Relaxed structures from a DFT study of In on Ti's site at the top of the slip by 1/3[-12-10] on (10-10) in Ti (P63/mmc)

They can include metastable forms and reference structures, such as a clean host or a free molecule. Learned potentials proposed many of the starting structures, and made any amorphous part.

A guest at one site (InTi143, net moment 1.6 μB), relaxed in r2SCAN with the slip held:
144
Lattice="5.8718 -9.2776 0 5.8718 9.2776 0 0.4404 0 23.0666" pbc="T T T"
Ti 5.873 -5.799 0.772
Ti 2.935 -1.164 0.767
Ti 5.871 -1.159 0.772
Ti 8.808 -1.156 0.772
Ti 2.935 3.484 0.767
Ti 5.871 3.478 0.772
Ti 8.808 3.476 0.772
Ti 5.873 8.118 0.772
Ti 4.404 -3.486 1.633
Ti 7.34 -3.476 1.633
Ti 1.471 1.16 1.635
Ti 4.398 1.16 1.628
Ti 7.34 1.16 1.641
Ti 10.278 1.16 1.639
Ti 4.404 5.805 1.633
Ti 7.34 5.795 1.633
Ti 4.402 -5.802 3.315
Ti 7.34 -5.798 3.301
Ti 1.468 -1.16 3.301
Ti 4.403 -1.161 3.289
Ti 7.343 -1.163 3.317
Ti 10.274 -1.156 3.315
Ti 4.403 3.48 3.289
Ti 7.343 3.482 3.317
Ti 5.874 -8.118 4.198
Ti 2.941 -3.484 4.191
Ti 5.867 -3.485 4.189
Ti 8.813 -3.474 4.191
Ti 2.94 1.16 4.197
Ti 5.866 1.16 4.184
Ti 8.806 1.16 4.2
Ti 5.867 5.805 4.189
Ti 5.888 -5.803 5.839
Ti 2.935 -1.19 5.827
Ti 5.85 -1.167 5.809
Ti 8.814 -1.149 5.842
Ti 2.935 3.509 5.827
Ti 5.85 3.487 5.809
Ti 8.814 3.468 5.842
Ti 5.888 8.123 5.839
Ti 7.33 -3.454 6.744
Ti 1.494 1.16 6.74
Ti 4.398 1.16 6.74
Ti 7.303 1.16 6.747
Ti 7.33 5.773 6.744
Ti 4.419 -3.496 6.776
Ti 10.282 1.16 6.771
Ti 4.419 5.815 6.776
Ti 7.342 -5.738 8.284
Ti 1.471 -1.22 8.284
Ti 4.418 -1.179 8.314
Ti 7.321 -1.137 8.306
Ti 4.418 3.498 8.314
Ti 7.321 3.457 8.306
Ti 4.407 -5.797 8.372
Ti 10.278 -1.162 8.372
Ti 2.922 -3.454 9.327
Ti 8.794 -3.504 9.327
Ti 8.806 1.16 9.331
Ti 5.78 -8.118 9.379
Ti 5.899 -3.458 9.424
In 2.896 1.16 9.431
Ti 5.899 5.778 9.424
Ti 5.98 1.16 9.505
Ti 4.877 -5.815 11.047
Ti 7.763 -5.712 11
Ti 1.891 -1.246 11
Ti 4.863 -1.161 11.042
Ti 7.746 -1.149 10.953
Ti 10.749 -1.143 11.047
Ti 4.863 3.481 11.042
Ti 7.746 3.469 10.953
Ti 3.365 -3.497 12.019
Ti 9.237 -3.461 12.019
Ti 9.23 1.16 12.027
Ti 6.351 -8.118 12.058
Ti 6.293 -3.467 12.081
Ti 6.315 1.16 12.134
Ti 6.293 5.787 12.081
Ti 3.413 1.16 12.199
Ti 6.326 -5.811 13.626
Ti 3.381 -1.17 13.611
Ti 9.232 -1.162 13.61
Ti 3.381 3.489 13.611
Ti 9.232 3.481 13.61
Ti 6.326 8.13 13.626
Ti 6.309 -1.161 13.651
Ti 6.309 3.48 13.651
Ti 10.713 1.16 14.53
Ti 4.841 -3.486 14.553
Ti 7.776 -3.485 14.553
Ti 1.934 1.16 14.586
Ti 4.827 1.16 14.613
Ti 7.79 1.16 14.568
Ti 4.841 5.806 14.553
Ti 7.776 5.804 14.553
Ti 4.845 -5.805 16.182
Ti 7.788 -5.793 16.2
Ti 1.916 -1.165 16.2
Ti 4.836 -1.169 16.204
Ti 7.781 -1.162 16.193
Ti 10.716 -1.154 16.182
Ti 4.836 3.489 16.204
Ti 7.781 3.482 16.193
Ti 6.311 -8.118 17.072
Ti 3.376 -3.485 17.078
Ti 6.31 -3.48 17.078
Ti 9.248 -3.473 17.078
Ti 3.376 1.16 17.113
Ti 6.315 1.16 17.088
Ti 9.252 1.16 17.083
Ti 6.31 5.799 17.078
Ti 6.31 -5.802 18.748
Ti 6.31 8.121 18.748
Ti 3.376 -1.167 18.76
Ti 6.313 -1.161 18.754
Ti 9.249 -1.159 18.752
Ti 3.376 3.486 18.76
Ti 6.313 3.48 18.754
Ti 9.249 3.479 18.752
Ti 4.846 -3.481 19.618
Ti 7.777 -3.479 19.616
Ti 1.908 1.16 19.624
Ti 4.845 1.16 19.625
Ti 7.783 1.16 19.619
Ti 10.715 1.16 19.618
Ti 4.846 5.8 19.618
Ti 7.777 5.798 19.616
Ti 4.846 -5.799 21.299
Ti 7.778 -5.797 21.299
Ti 1.906 -1.161 21.299
Ti 4.844 -1.161 21.301
Ti 7.78 -1.16 21.298
Ti 10.717 -1.159 21.299
Ti 4.844 3.48 21.301
Ti 7.78 3.48 21.298
Ti 6.312 -8.118 22.158
Ti 3.376 -3.482 22.153
Ti 6.312 -3.479 22.157
Ti 9.248 -3.477 22.153
Ti 3.374 1.16 22.157
Ti 6.315 1.16 22.157
Ti 9.248 1.16 22.158
Ti 6.312 5.798 22.157

A guest at one site (InTi143, net moment 1.1 μB), relaxed in r2SCAN with the slip held:
144
Lattice="5.8718 -9.2776 0 5.8718 9.2776 0 0.4404 0 23.0666" pbc="T T T"
Ti 5.866 -5.799 0.775
Ti 2.936 -1.159 0.773
Ti 5.874 -1.159 0.77
Ti 8.807 -1.161 0.773
Ti 2.939 3.479 0.78
Ti 5.867 3.479 0.773
Ti 8.811 3.479 0.776
Ti 5.874 8.118 0.77
Ti 4.407 -3.475 1.642
Ti 7.338 -3.487 1.637
Ti 1.466 1.168 1.637
Ti 4.404 1.157 1.644
Ti 7.338 1.16 1.636
Ti 10.279 1.155 1.642
Ti 4.404 5.801 1.644
Ti 7.338 5.798 1.636
Ti 4.402 -5.799 3.309
Ti 7.333 -5.799 3.329
Ti 1.47 -1.152 3.297
Ti 4.41 -1.158 3.324
Ti 7.342 -1.168 3.297
Ti 10.281 -1.161 3.324
Ti 4.404 3.479 3.317
Ti 7.332 3.479 3.304
Ti 5.872 -8.118 4.209
Ti 2.924 -3.481 4.186
Ti 5.872 -3.479 4.209
Ti 8.805 -3.479 4.2
Ti 2.933 1.16 4.2
Ti 5.887 1.159 4.199
Ti 8.796 1.162 4.186
Ti 5.887 5.799 4.199
Ti 5.826 -5.799 5.847
Ti 2.927 -1.161 5.813
Ti 5.9 -1.169 5.838
Ti 8.799 -1.158 5.813
Ti 2.96 3.479 5.841
Ti 8.786 3.479 5.831
Ti 5.9 8.127 5.838
Ti 5.876 3.479 5.852
Ti 4.367 -3.457 6.737
Ti 4.414 1.138 6.724
Ti 10.239 1.137 6.737
Ti 4.414 5.82 6.724
Ti 7.362 -3.469 6.778
Ti 1.49 1.15 6.778
Ti 7.344 1.164 6.781
Ti 7.344 5.794 6.781
Ti 4.367 -5.799 8.288
Ti 7.381 -1.186 8.337
Ti 10.293 -1.171 8.305
Ti 1.509 -1.134 8.337
Ti 4.421 -1.148 8.305
Ti 4.364 3.479 8.3
In 7.298 -5.799 8.447
Ti 7.339 3.479 8.386
Ti 5.841 1.186 9.339
Ti 5.841 5.772 9.339
Ti 5.826 -8.196 9.351
Ti 2.964 -3.477 9.424
Ti 5.826 -3.401 9.351
Ti 8.856 -3.431 9.44
Ti 2.984 1.111 9.44
Ti 8.836 1.158 9.424
Ti 4.846 -5.799 10.949
Ti 7.764 -1.177 11.032
Ti 10.672 -1.184 10.953
Ti 1.892 -1.143 11.032
Ti 4.8 -1.136 10.953
Ti 4.853 3.479 10.987
Ti 7.823 3.479 11.075
Ti 7.847 -5.799 11.168
Ti 6.288 -8.125 12.039
Ti 6.288 -3.472 12.039
Ti 6.313 1.163 12.021
Ti 6.313 5.795 12.021
Ti 3.388 -3.465 12.073
Ti 9.259 -3.487 12.08
Ti 9.26 1.145 12.073
Ti 3.388 1.167 12.08
Ti 6.295 -5.799 13.63
Ti 3.374 -1.155 13.631
Ti 6.298 -1.158 13.604
Ti 9.246 -1.165 13.631
Ti 6.309 3.479 13.628
Ti 9.266 3.479 13.634
Ti 6.298 8.117 13.604
Ti 3.41 3.479 13.675
Ti 7.773 -3.488 14.541
Ti 1.901 1.169 14.541
Ti 7.778 1.16 14.542
Ti 7.778 5.798 14.542
Ti 4.844 -3.474 14.558
Ti 4.853 1.153 14.559
Ti 10.716 1.155 14.558
Ti 4.853 5.805 14.559
Ti 4.845 -5.799 16.197
Ti 7.775 -5.799 16.199
Ti 1.901 -1.158 16.177
Ti 4.845 -1.159 16.196
Ti 7.773 -1.161 16.177
Ti 10.717 -1.16 16.196
Ti 4.857 3.479 16.202
Ti 7.783 3.479 16.19
Ti 6.313 -8.118 17.079
Ti 3.373 -3.477 17.075
Ti 6.313 -3.479 17.079
Ti 9.245 -3.48 17.068
Ti 3.374 1.16 17.068
Ti 6.316 1.159 17.081
Ti 9.245 1.157 17.075
Ti 6.316 5.799 17.081
Ti 3.372 -1.158 18.746
Ti 6.315 -1.161 18.75
Ti 9.244 -1.162 18.746
Ti 6.315 8.119 18.75
Ti 6.31 -5.799 18.755
Ti 3.378 3.479 18.752
Ti 6.316 3.479 18.755
Ti 9.248 3.479 18.75
Ti 4.843 -3.476 19.615
Ti 7.781 -3.483 19.617
Ti 1.909 1.163 19.617
Ti 4.845 1.158 19.613
Ti 7.781 1.159 19.618
Ti 10.714 1.157 19.615
Ti 4.845 5.8 19.613
Ti 7.781 5.799 19.618
Ti 4.843 -5.799 21.297
Ti 7.78 -5.799 21.307
Ti 1.909 -1.159 21.297
Ti 4.843 -1.159 21.298
Ti 7.781 -1.161 21.297
Ti 10.715 -1.161 21.298
Ti 4.843 3.479 21.296
Ti 7.782 3.479 21.302
Ti 6.311 -8.118 22.157
Ti 3.378 -3.478 22.158
Ti 6.311 -3.479 22.157
Ti 9.249 -3.48 22.159
Ti 3.377 1.161 22.159
Ti 6.311 1.16 22.156
Ti 9.249 1.159 22.158
Ti 6.311 5.798 22.156

A guest at one site (InTi143, net moment 0.5 μB), relaxed in r2SCAN with the slip held:
144
Lattice="5.8718 -9.2776 0 5.8718 9.2776 0 0.4404 0 23.0666" pbc="T T T"
Ti 5.871 -5.798 0.763
Ti 2.936 -1.16 0.761
Ti 5.874 -1.162 0.776
Ti 8.806 -1.162 0.773
Ti 2.936 3.48 0.761
Ti 5.874 3.481 0.776
Ti 8.806 3.482 0.773
Ti 5.871 8.118 0.763
Ti 4.403 -3.479 1.638
Ti 7.341 -3.472 1.636
Ti 1.469 1.16 1.629
Ti 4.409 1.16 1.636
Ti 7.341 1.16 1.642
Ti 10.268 1.16 1.635
Ti 4.403 5.798 1.638
Ti 7.341 5.791 1.636
Ti 4.411 -5.795 3.306
Ti 7.342 -5.766 3.293
Ti 1.47 -1.192 3.293
Ti 4.393 -1.165 3.307
Ti 10.283 -1.164 3.306
Ti 7.341 -1.146 3.321
Ti 4.393 3.485 3.307
Ti 7.341 3.465 3.321
Ti 5.882 -8.118 4.154
Ti 2.943 -3.49 4.205
Ti 5.866 -3.469 4.198
Ti 8.815 -3.468 4.205
Ti 2.927 1.16 4.161
Ti 5.849 1.16 4.209
Ti 8.827 1.16 4.218
Ti 5.866 5.788 4.198
Ti 5.851 -5.771 5.833
Ti 2.956 -1.189 5.846
Ti 5.866 -1.158 5.843
Ti 2.956 3.509 5.846
Ti 5.866 3.478 5.843
Ti 5.851 8.091 5.833
Ti 8.813 -1.16 5.853
Ti 8.813 3.479 5.853
In 1.464 1.16 6.739
Ti 4.416 -3.475 6.781
Ti 7.33 -3.507 6.754
Ti 4.423 1.16 6.829
Ti 7.329 1.16 6.758
Ti 10.268 1.16 6.823
Ti 4.416 5.795 6.781
Ti 7.33 5.826 6.754
Ti 7.331 -5.748 8.334
Ti 1.459 -1.21 8.334
Ti 7.336 -1.159 8.305
Ti 7.336 3.478 8.305
Ti 4.365 -5.757 8.392
Ti 4.456 -1.184 8.395
Ti 10.237 -1.201 8.392
Ti 4.456 3.503 8.395
Ti 2.911 -3.465 9.348
Ti 8.783 -3.493 9.348
Ti 2.93 1.16 9.338
Ti 8.792 1.16 9.341
Ti 5.842 -8.118 9.39
Ti 5.905 -3.48 9.456
Ti 5.907 1.16 9.451
Ti 5.905 5.799 9.456
Ti 7.749 -1.172 10.948
Ti 7.749 3.491 10.948
Ti 7.773 -5.814 10.952
Ti 1.901 -1.144 10.952
Ti 4.865 -5.802 11.066
Ti 4.862 -1.158 11.076
Ti 10.737 -1.156 11.066
Ti 4.862 3.477 11.076
Ti 6.331 -8.118 12.046
Ti 3.362 -3.482 12.023
Ti 9.234 -3.476 12.023
Ti 3.379 1.16 12.031
Ti 9.22 1.16 12.022
Ti 6.323 -3.483 12.094
Ti 6.325 1.16 12.097
Ti 6.323 5.803 12.094
Ti 6.326 -5.807 13.633
Ti 3.366 -1.162 13.616
Ti 6.324 -1.161 13.639
Ti 9.232 -1.16 13.61
Ti 3.366 3.481 13.616
Ti 6.324 3.48 13.639
Ti 9.232 3.479 13.61
Ti 6.326 8.126 13.633
Ti 4.841 -3.482 14.54
Ti 4.842 1.16 14.547
Ti 10.711 1.16 14.523
Ti 4.841 5.801 14.54
Ti 7.781 -3.481 14.559
Ti 1.915 1.16 14.551
Ti 7.784 1.16 14.564
Ti 7.781 5.8 14.559
Ti 4.84 -5.802 16.177
Ti 7.784 -5.8 16.193
Ti 1.913 -1.158 16.193
Ti 4.842 -1.161 16.184
Ti 7.783 -1.161 16.196
Ti 10.711 -1.156 16.177
Ti 4.842 3.481 16.184
Ti 7.783 3.481 16.196
Ti 6.309 -8.118 17.063
Ti 3.379 -3.479 17.077
Ti 6.309 -3.481 17.071
Ti 9.251 -3.479 17.077
Ti 3.379 1.16 17.078
Ti 6.311 1.16 17.073
Ti 9.251 1.16 17.078
Ti 6.309 5.801 17.071
Ti 6.31 -5.801 18.744
Ti 3.378 -1.16 18.749
Ti 6.311 -1.161 18.746
Ti 9.25 -1.16 18.748
Ti 3.378 3.479 18.749
Ti 6.311 3.48 18.746
Ti 9.25 3.48 18.748
Ti 6.31 8.12 18.744
Ti 4.845 -3.479 19.615
Ti 7.779 -3.479 19.611
Ti 1.908 1.16 19.611
Ti 4.846 1.16 19.616
Ti 7.78 1.16 19.613
Ti 10.715 1.16 19.614
Ti 4.845 5.799 19.615
Ti 7.779 5.798 19.611
Ti 4.846 -5.799 21.296
Ti 7.779 -5.796 21.293
Ti 1.907 -1.162 21.293
Ti 4.844 -1.16 21.297
Ti 7.78 -1.158 21.296
Ti 10.718 -1.159 21.296
Ti 4.844 3.479 21.297
Ti 7.78 3.477 21.296
Ti 6.314 -8.118 22.153
Ti 3.376 -3.482 22.153
Ti 6.312 -3.476 22.155
Ti 9.248 -3.477 22.153
Ti 3.375 1.16 22.152
Ti 6.311 1.16 22.161
Ti 9.249 1.16 22.159
Ti 6.312 5.796 22.155

A guest at one site (InTi143), relaxed in r2SCAN with the slip held:
144
Lattice="5.8718 -9.2776 0 5.8718 9.2776 0 0.4404 0 23.0666" pbc="T T T"
Ti 5.856 -5.799 0.745
Ti 5.887 3.479 0.744
Ti 5.872 -1.16 0.772
Ti 8.808 -1.2 0.767
Ti 2.936 -1.12 0.767
In 2.935 3.479 0.78
Ti 8.808 3.479 0.775
Ti 5.872 8.118 0.772
Ti 4.401 -3.476 1.631
Ti 7.342 1.157 1.631
Ti 10.273 1.157 1.631
Ti 7.342 5.801 1.631
Ti 7.324 -3.441 1.663
Ti 1.452 1.122 1.663
Ti 4.42 1.122 1.662
Ti 4.42 5.836 1.662
Ti 4.42 -5.799 3.303
Ti 7.358 -5.799 3.35
Ti 1.467 -1.177 3.317
Ti 4.405 -1.177 3.317
Ti 7.339 -1.143 3.317
Ti 10.276 -1.142 3.317
Ti 4.385 3.479 3.35
Ti 7.324 3.479 3.303
Ti 5.883 -8.122 4.209
Ti 2.936 -3.493 4.203
Ti 5.883 -3.475 4.209
Ti 8.808 -3.446 4.243
Ti 2.936 1.126 4.243
Ti 5.861 1.155 4.208
Ti 8.807 1.174 4.203
Ti 5.861 5.803 4.208
Ti 5.87 -5.799 5.846
Ti 5.872 -1.16 5.846
Ti 5.873 3.479 5.844
Ti 8.808 3.479 5.838
Ti 5.872 8.118 5.846
Ti 2.936 -1.171 5.852
Ti 8.808 -1.149 5.852
Ti 2.936 3.479 5.86
Ti 4.403 -3.479 6.771
Ti 7.339 -3.477 6.791
Ti 1.467 1.158 6.791
Ti 4.405 1.157 6.791
Ti 7.34 1.159 6.771
Ti 10.275 1.16 6.771
Ti 4.405 5.801 6.791
Ti 7.34 5.799 6.771
Ti 4.404 -5.799 8.341
Ti 1.467 -1.163 8.347
Ti 4.405 -1.164 8.347
Ti 7.339 -1.156 8.347
Ti 10.276 -1.155 8.347
Ti 4.405 3.479 8.347
Ti 7.339 3.479 8.337
Ti 7.339 -5.799 8.351
Ti 5.87 -8.118 9.386
Ti 2.935 -3.482 9.382
Ti 5.87 -3.479 9.386
Ti 8.809 -3.477 9.39
Ti 2.937 1.158 9.39
Ti 5.873 1.16 9.388
Ti 8.807 1.163 9.382
Ti 5.873 5.798 9.388
Ti 4.845 -5.799 11.009
Ti 7.784 -5.799 11.017
Ti 1.908 -1.162 11.011
Ti 4.844 -1.162 11.011
Ti 7.78 -1.157 11.011
Ti 10.716 -1.158 11.011
Ti 4.842 3.479 11.011
Ti 7.777 3.479 11.004
Ti 6.314 -8.118 12.049
Ti 3.376 -3.48 12.047
Ti 6.314 -3.479 12.049
Ti 9.248 1.161 12.047
Ti 9.249 -3.479 12.052
Ti 3.377 1.16 12.052
Ti 6.31 1.16 12.051
Ti 6.31 5.798 12.051
Ti 6.313 -5.799 13.62
Ti 3.376 -1.16 13.617
Ti 6.312 -1.16 13.619
Ti 9.248 -1.16 13.617
Ti 3.377 3.479 13.622
Ti 6.312 3.479 13.618
Ti 9.247 3.479 13.617
Ti 6.312 8.118 13.619
Ti 4.844 -3.479 14.544
Ti 7.78 -3.48 14.548
Ti 1.909 1.16 14.548
Ti 4.844 1.16 14.549
Ti 7.78 1.159 14.545
Ti 10.716 1.16 14.544
Ti 4.844 5.798 14.549
Ti 7.78 5.799 14.545
Ti 4.845 -5.799 16.185
Ti 7.78 -5.799 16.19
Ti 1.91 -1.16 16.184
Ti 4.843 -1.16 16.184
Ti 7.782 -1.16 16.184
Ti 10.715 -1.159 16.184
Ti 4.845 3.479 16.19
Ti 7.778 3.479 16.185
Ti 6.314 -8.12 17.071
Ti 3.376 -3.477 17.069
Ti 6.314 -3.477 17.071
Ti 9.248 -3.484 17.074
Ti 3.376 1.165 17.074
Ti 6.31 1.157 17.072
Ti 9.248 1.158 17.069
Ti 6.31 5.801 17.072
Ti 6.311 -5.799 18.741
Ti 3.376 -1.15 18.74
Ti 6.312 -1.16 18.749
Ti 9.248 -1.169 18.74
Ti 6.313 3.479 18.741
Ti 9.248 3.479 18.739
Ti 6.312 8.118 18.749
Ti 3.376 3.479 18.763
Ti 4.835 -3.478 19.603
Ti 7.775 -3.477 19.619
Ti 1.903 1.158 19.619
Ti 4.85 1.157 19.619
Ti 7.789 1.159 19.603
Ti 10.707 1.159 19.603
Ti 4.85 5.801 19.619
Ti 7.789 5.8 19.603
Ti 4.836 -5.799 21.287
Ti 7.749 -5.799 21.3
Ti 1.916 -1.16 21.287
Ti 4.837 -1.161 21.287
Ti 7.788 -1.159 21.287
Ti 10.709 -1.159 21.287
Ti 4.875 3.479 21.3
Ti 7.788 3.479 21.287
Ti 6.289 -8.143 22.138
Ti 6.289 -3.454 22.138
Ti 9.248 -3.445 22.141
Ti 3.376 1.126 22.141
Ti 6.335 1.135 22.137
Ti 6.335 5.824 22.137
Ti 3.376 -3.48 22.154
Ti 9.248 1.16 22.154

A guest at one site (InTi143, net moment 0.1 μB), relaxed in r2SCAN with the slip held:
144
Lattice="5.8718 -9.2776 0 5.8718 9.2776 0 0.4404 0 23.0666" pbc="T T T"
Ti 5.892 -5.799 0.807
Ti 2.937 -1.177 0.774
Ti 5.871 -1.142 0.774
Ti 8.809 -1.143 0.774
Ti 2.915 3.479 0.806
Ti 5.856 3.479 0.76
Ti 8.824 3.479 0.76
Ti 5.871 8.101 0.774
Ti 4.415 -3.475 1.647
Ti 4.393 1.156 1.647
Ti 7.34 1.175 1.643
Ti 10.287 1.156 1.647
Ti 4.393 5.802 1.647
Ti 7.34 5.783 1.643
Ti 7.34 -3.444 1.678
Ti 1.468 1.124 1.678
Ti 4.4 -5.799 3.319
Ti 7.339 -5.799 3.33
Ti 1.468 -1.168 3.326
Ti 4.404 -1.16 3.319
Ti 7.34 -1.151 3.326
Ti 10.276 -1.16 3.319
Ti 4.407 3.479 3.318
Ti 7.34 3.479 3.314
Ti 5.87 -8.119 4.222
Ti 2.935 -3.478 4.204
Ti 5.87 -3.478 4.222
Ti 8.809 -3.478 4.221
Ti 2.938 1.159 4.221
Ti 5.872 1.159 4.204
Ti 8.807 1.159 4.204
Ti 5.872 5.799 4.204
Ti 2.937 -1.164 5.849
Ti 5.871 -1.156 5.849
Ti 8.809 -1.156 5.849
Ti 5.87 3.479 5.84
Ti 8.809 3.479 5.842
Ti 5.871 8.114 5.849
Ti 5.872 -5.799 5.853
Ti 2.935 3.479 5.852
Ti 4.404 -3.48 6.778
Ti 7.34 -3.476 6.78
Ti 1.468 1.157 6.78
Ti 4.404 1.159 6.778
Ti 7.339 1.162 6.774
Ti 10.276 1.16 6.778
Ti 4.404 5.799 6.778
Ti 7.339 5.796 6.774
Ti 4.4 -5.799 8.347
Ti 7.341 -5.799 8.348
Ti 1.468 -1.161 8.346
Ti 4.404 -1.16 8.346
Ti 7.34 -1.158 8.346
Ti 10.276 -1.159 8.346
Ti 4.407 3.479 8.342
Ti 7.339 3.479 8.342
Ti 5.872 -8.116 9.386
Ti 2.934 -3.478 9.383
Ti 5.872 -3.481 9.386
Ti 8.809 -3.48 9.388
Ti 2.937 1.161 9.388
Ti 5.872 1.159 9.384
Ti 8.806 1.159 9.383
Ti 5.872 5.799 9.384
Ti 4.847 -5.799 11.013
Ti 7.781 -5.799 11.015
Ti 1.908 -1.16 11.009
Ti 4.844 -1.159 11.01
Ti 7.78 -1.159 11.009
Ti 10.716 -1.16 11.01
Ti 4.841 3.479 11.006
Ti 7.78 3.479 11.007
Ti 3.376 -3.479 12.046
Ti 6.311 1.16 12.047
Ti 9.248 1.16 12.046
Ti 6.311 5.798 12.047
Ti 6.313 -8.118 12.05
Ti 6.313 -3.479 12.05
Ti 9.248 -3.48 12.052
Ti 3.376 1.16 12.052
Ti 6.312 -5.799 13.623
Ti 3.375 -1.16 13.617
Ti 6.313 -1.16 13.617
Ti 9.247 -1.159 13.617
Ti 3.377 3.479 13.622
Ti 6.311 3.479 13.616
Ti 9.248 3.479 13.617
Ti 6.313 8.118 13.617
Ti 4.846 -3.478 14.544
Ti 7.781 -3.485 14.547
Ti 1.909 1.165 14.547
Ti 4.843 1.157 14.545
Ti 7.78 1.157 14.542
Ti 10.717 1.158 14.544
Ti 4.843 5.801 14.545
Ti 7.78 5.801 14.542
Ti 4.843 -5.799 16.179
Ti 7.78 -5.799 16.202
Ti 1.909 -1.151 16.179
Ti 4.844 -1.16 16.187
Ti 7.78 -1.168 16.179
Ti 10.716 -1.16 16.187
Ti 4.845 3.479 16.179
Ti 7.78 3.479 16.176
Ti 6.307 -8.12 17.075
Ti 3.368 -3.478 17.06
Ti 6.307 -3.477 17.075
Ti 9.253 -3.477 17.076
Ti 3.381 1.157 17.076
Ti 6.321 1.158 17.061
Ti 9.239 1.158 17.06
Ti 6.321 5.8 17.061
Ti 6.281 -5.799 18.748
Ti 3.369 -1.16 18.736
Ti 6.319 -1.16 18.736
Ti 9.241 -1.159 18.736
Ti 3.408 3.479 18.748
Ti 6.32 3.479 18.735
Ti 9.239 3.479 18.734
Ti 6.319 8.118 18.736
Ti 4.82 -3.454 19.595
Ti 7.78 -3.444 19.597
Ti 1.909 1.124 19.597
Ti 4.869 1.133 19.595
Ti 10.691 1.134 19.595
Ti 7.78 1.16 19.61
Ti 4.869 5.825 19.595
Ti 7.78 5.798 19.61
Ti 4.828 -5.799 21.266
In 7.779 -5.799 21.299
Ti 4.845 -1.16 21.296
Ti 7.78 -1.199 21.291
Ti 10.716 -1.159 21.296
Ti 1.909 -1.12 21.291
Ti 4.861 3.479 21.265
Ti 7.78 3.479 21.298
Ti 3.373 -3.476 22.147
Ti 6.315 1.157 22.147
Ti 9.245 1.157 22.147
Ti 6.315 5.801 22.147
Ti 6.296 -8.154 22.177
Ti 6.296 -3.443 22.177
Ti 9.264 -3.443 22.176
Ti 3.392 1.123 22.176
